Simulation summary

We ran DFT (r2SCAN) on Sc$_{2}$RhSi$_{3}$ (space group No. 194) and found that its zz component of the Rh electric-field-gradient tensor in its principal axis system is 4.80 ×10²¹ V/m², its η$_{Q}$(Rh) is 0.00, its zz component of the Si electric-field-gradient tensor in its principal axis system is -2.28 ×10²¹ V/m² and its η$_{Q}$(Si) is 0.17. When CsCmGeS4 (space group P212121) is calculated with r²SCAN+rVV10, the zz component of the Cs electric-field-gradient tensor in its principal axis system is 6.51 ×10²¹ V/m², the η$_{Q}$(Cs) is 0.29, the absolute value of eQV_zz/h at the cesium nucleus is 0.540 MHz, the frequency of the uppermost Cs NQR line is 0.115 MHz, the zz component of the Ge electric-field-gradient tensor in its principal axis system is -2.90 ×10²¹ V/m² and the η$_{Q}$(Ge) is 0.68. When CaFe$_{6}$Ge$_{6}$ (space group No. 191) is calculated with DFT (r2SCAN), the zz component of the Ca electric-field-gradient tensor in its principal axis system is -0.28 ×10²¹ V/m², the η$_{Q}$(Ca) is 0.00, the absolute value of eQV_zz/h at the calcium nucleus is 0.273 MHz, the frequency of the uppermost Ca NQR line is 0.059 MHz, the zz component of the Fe electric-field-gradient tensor in its principal axis system is -3.23 ×10²¹ V/m² and the η$_{Q}$(Fe) is 0.78. When Ag$_{3}$MnSc$_{3}$S$_{8}$ (space group No. 166) is calculated with DFT (r2SCAN), the zz component of the Sc electric-field-gradient tensor in its principal axis system is 1.41 ×10²¹ V/m², the η$_{Q}$(Sc) is 0.26, the absolute value of eQV_zz/h at the scandium nucleus is 7.52 MHz and the frequency of the uppermost Sc NQR line is 1.60 MHz. We ran r²SCAN+rVV10 on AgSe2Cl (space group P21/c) and found that its zz component of the Ag electric-field-gradient tensor in its principal axis system is 2.68 ×10²¹ V/m², its η$_{Q}$(Ag) is 0.60, its zz component of the Cl electric-field-gradient tensor in its principal axis system is -8.05 ×10²¹ V/m², its η$_{Q}$(Cl) is 0.40, its absolute value of eQV_zz/h at the chlorine nucleus is 15.9 MHz and its frequency of the uppermost Cl NQR line is 8.16 MHz. We ran r²SCAN+rVV10 on Bi5Se5S2 (space group C2/m) and found that its zz component of the S electric-field-gradient tensor in its principal axis system is 4.24 ×10²¹ V/m², its η$_{Q}$(S) is 0.89, its absolute value of eQV_zz/h at the sulfur nucleus is 7.12 MHz and its frequency of the uppermost S NQR line is 4.01 MHz. We ran DFT (r2SCAN) on LaSF (space group No. 194) and found that its zz component of the S electric-field-gradient tensor in its principal axis system is 0.61 ×10²¹ V/m², its η$_{Q}$(S) is 0.00, its absolute value of eQV_zz/h at the sulfur nucleus is 1.03 MHz and its frequency of the uppermost S NQR line is 0.513 MHz. We ran DFT (r2SCAN) on CaScCu$_{2}$Si$_{2}$ (space group No. 164) and found that its zz component of the Si electric-field-gradient tensor in its principal axis system is 3.24 ×10²¹ V/m² and its η$_{Q}$(Si) is 0.00.